Simulation summary

Formula, Symmetry, System, Functional, Remark, Mean dopant-site bond length (CN = 12) [angstrom]
tetragonal Pt3Al, "P4/mbm, no. 127", "Bi substituting for Pt (Bi_Pt) (site 3 of 3), site fraction 1/24", r2SCAN, doubtful: a label or description may not fit the structure that was computed, 2.883